According to r2SCAN, Ni at the (11-21)[1-100] symmetric tilt grain boundary in hcp Ru (most stable site, one solute atom per 0.84 nm²) has a shortest Ni-Ru distance from the solute of 2.50 Å, a Bader charge of the Ni solute of 0.02 e, a Hirshfeld magnetic moment of the Ni solute of 0.00 μB and a Voronoi volume of the Ni solute of 13.4 Å³.